formula  space group  system  theory  remark  result
ScHfPd6  P4/mmm, No. 123  Ni atom occupying a Pd lattice site (Ni_Pd) (next to 4 Hf and 8 Pd), 1/24 substitution  PBEsol  doubtful: the average over energy may be far from the value at the Fermi level itself, and can even change the other way  density of states within about 0.4 eV of the Fermi level 0.419 states/eV per atom
rhombohedral LaNiO3  -  -  HISS  -  density of states within about 0.4 eV of the Fermi level 0.084 states/eV per atom; spin polarisation near the Fermi level 100 %; largest spin moment on one atom 1.270 μB
ordered Hf0.5Zr2.5PAs  Cm, No. 8  -  r2SCAN+D3(BJ)+SOC  -  density of states within about 0.4 eV of the Fermi level 0.542 states/eV per atom
Au4CuInSn6  R3, No. 146  Pt atom occupying an Au lattice site (Pt_Au) (site 1 of 4), 1/8 substitution  r2SCAN  -  density of states within about 0.4 eV of the Fermi level 0.363 states/eV per atom
LaYZnAl  F-43m, No. 216  -  HSE06  -  density of states within about 0.4 eV of the Fermi level 0.564 states/eV per atom
Ba2GaTe4  P21/m, No. 11  -  PBEsol  doubtful: the k-mesh, or the interpolation on it, may be too coarse  density of states within about 0.4 eV of the Fermi level 0.030 states/eV per atom
AlB2-type yttrium diboride  -  Gd atom occupying an Y lattice site (Gd_Y), 1/18 substitution  PBEsol  -  density of states within about 0.4 eV of the Fermi level 0.365 states/eV per atom; spin polarisation near the Fermi level -1.16 %; net spin moment of the cell 7.164 μB; largest spin moment on one atom 6.966 μB
ordered Sn0.25Ge0.75  R3m, No. 160  neutral Sn interstitial (Sn_i), cell size N_atoms = 32  PBEsol  -  density of states within about 0.4 eV of the Fermi level 0.184 states/eV per atom
K2TiRuO6  Fm-3m  neutral Ru-on-Ti antisite, 40-atom cell  r2SCAN+rVV10  -  density of states within about 0.4 eV of the Fermi level 0.478 states/eV per atom
AgSn4Sb5  I4/mmm, No. 139  -  r2SCAN  -  density of states within about 0.4 eV of the Fermi level 0.473 states/eV per atom
Sr2TiRuO6  Fm-3m, No. 225  neutral vacancy on the Sr sublattice (V_Sr), cell size N_atoms = 40  PBEsol  -  density of states within about 0.4 eV of the Fermi level 0.361 states/eV per atom; spin polarisation near the Fermi level -9.72 %; net spin moment of the cell 7.272 μB; largest spin moment on one atom 1.009 μB
MoAl5  C2/c, No. 15  -  r2SCAN+SOC  -  density of states within about 0.4 eV of the Fermi level 0.252 states/eV per atom
Pt3In2  P63/mmc, No. 194  Be atom occupying a Pt lattice site (Be_Pt), 1/24 substitution  PBEsol  -  density of states within about 0.4 eV of the Fermi level 0.245 states/eV per atom
NbW2Cu2Al4  C2/m, No. 12  -  r2SCAN  -  density of states within about 0.4 eV of the Fermi level 0.649 states/eV per atom
RhPt2Cu8  C2/m  -  PBEsol  -  density of states within about 0.4 eV of the Fermi level 0.566 states/eV per atom
NbMo3Fe8  P3m1, No. 156  Mn atom occupying a Fe lattice site (Mn_Fe) (site 4 of 4), 1/24 substitution  HISS  -  density of states within about 0.4 eV of the Fermi level 0.315 states/eV per atom; spin polarisation near the Fermi level 31.70 %; net spin moment of the cell 67.16 μB; largest spin moment on one atom 3.268 μB